DFT results

* Lu5SbTe5 (C2/m): anisotropic Eliashberg theory in PBEsol anisotropic Eliashberg T_c 0.0 K
* rhombohedral Th₂SeI₂ (R3̄m, rhombohedral): anisotropic Eliashberg theory in PBEsol anisotropic Eliashberg T_c 0.0 K
* hexagonal Ti₃GeN₂ (P6₃/mmc, hexagonal): anisotropic Eliashberg theory in PBEsol anisotropic Eliashberg T_c 1.7 K
* tetragonal YAu₂Si₂ (I4/mmm, tetragonal): anisotropic Eliashberg theory in PBEsol anisotropic Eliashberg T_c 0.0 K
* Ba2Ir5B4 (Fmmm): anisotropic Eliashberg theory in PBEsol anisotropic Eliashberg T_c 3.9 K
* Ti2GaGe3 (Amm2): anisotropic Eliashberg theory in PBEsol anisotropic Eliashberg T_c 0.0 K
* hexagonal YAgSi (P6̄2m, hexagonal): anisotropic Eliashberg theory in PBEsol anisotropic Eliashberg T_c 0.0 K
* orthorhombic ScPt₂Si (Pnma, orthorhombic): anisotropic Eliashberg theory in PBEsol anisotropic Eliashberg T_c 0.0 K